DFT results

| Crystal | System | Theory | Remark | ΔE of ligand uptake [eV] |
|---|---|---|---|---|
| fluorinated m-ZrO2(-111) with 18.0 F/nm² | reaction ZrH3* + F* + H2(g) → ZrH4* + HF(g) at a top Zr atom (originally bonded to already come out onto the surface, 6.4 Å from its site, and has 6 F), surface: rebuilt, cell area: 1.33 nm² | ωB97M-V//r²SCAN+rVV10 | not checked against measurements; includes a rearrangement of the surface; the surface has many rebuilt forms, and lower ones may exist; the surface is metastable, as it has a lower form | 1.98 |
| α-AlF3(11-20) slab | reaction Al* + F* + Hacac(g) → Al(acac)* + HF(g) at a top Al atom (originally bonded to 5 F), simulation cell with a 1.39 nm² cross-section parallel to the surface | RPBE//r²SCAN+rVV10 | not checked against measurements | -0.62 |
| ScF3(100) at its sixfold site | reaction Sc* + F* + CH4(g) → Sc(CH3)* + HF(g) at a top Sc atom (originally bonded to 6 F), 1.62 nm² cell | RPBE//r²SCAN+rVV10 | not checked against measurements | 2.62 |
| AlOF (amorphous) | reaction Al(HCOO)2* + F* + HCOOH(g) → Al(HCOO)3* + HF(g) at a top Al atom (originally bonded to 4 F and 2 O), surface: rebuilt, cell area: 1.39 nm² | HSE06-D3(BJ)//r²SCAN+rVV10 | not checked against measurements; a state may be metastable; one site of one small amorphous model | 0.66 |
| InF3(01-12) | reaction In* + pyridine(g) → In(py)* (py = pyridine) at a top In atom (originally bonded to 6 F), 1.17 nm² cell | ωB97M-V//r²SCAN+rVV10 | not checked against measurements | -1.20 |
| fluorinated m-HfO2(-111) with 18.3 F/nm² | reaction Hf* + F* + HBr(g) → HfBr* + HF(g) at a top Hf atom (originally bonded to already come out onto the surface, 6.3 Å from its site, and has 6 F), surface: rebuilt, cell area: 1.31 nm² | ωB97M-V//r²SCAN+rVV10 | not checked against measurements; the surface has many rebuilt forms, and lower ones may exist; the surface is metastable, as it has a lower form | -0.03 |
| fluorinated α-Al2O3(0001) with 15.3 F/nm² | reaction Al(CH3)2* + F* + Al(CH3)3(g) → Al(CH3)3* + AlF(CH3)2(g) at a top Al atom (originally bonded to 3 O and 3 F), simulation cell with a 1.37 nm² cross-section parallel to the surface | RPBE//r²SCAN+rVV10 | not checked against measurements | 0.15 |
| five-coordinate site of GaF3(01-12) | reaction GaCl* + F* + SiCl4(g) → GaCl2* + SiFCl3(g) at a top Ga atom (originally bonded to 5 F), simulation cell with a 2.01 nm² cross-section parallel to the surface | RPBE//r²SCAN+rVV10 | not checked against measurements; a state may be metastable | 0.01 |
| bare rutile SnO2(110) | reaction Sn(CH3COO)3* + CH3COOH(g) → Sn(CH3COO)4* + H* (on O) at a top Sn atom (originally bonded to 5 O), 1.29 nm² cell | r²SCAN+rVV10 | not checked against measurements; a state may be metastable; crowded by its periodic images; sensitive to the slab's thickness | -0.60 |
| β-ZrF4 (100) facet | reaction Zr(CF3COO)3* + F* + CF3COOH(g) → Zr(CF3COO)4* + HF(g) at a top Zr atom (originally bonded to 6 F), simulation cell with a 1.54 nm² cross-section parallel to the surface | rev-vdW-DF2//r²SCAN+rVV10 | not checked against measurements; a state may be metastable | 0.55 |
| MnCl2(10-14) slab | reaction Mn* + CO(g) → Mn(CO)* at a top Mn atom (originally bonded to 5 Cl), simulation cell with a 1.58 nm² cross-section parallel to the surface | rev-vdW-DF2//r²SCAN+rVV10 | not checked against measurements | -0.37 |
| HfF4(100) slab | reaction Hf(NMe2)* + F* + Ga(NMe2)3(g) → Hf(NMe2)2* + GaF(NMe2)2(g) at a top Hf atom (originally bonded to 6 F), simulation cell with a 1.52 nm² cross-section parallel to the surface | rev-vdW-DF2//r²SCAN+rVV10 | not checked against measurements; a state may be metastable | 0.31 |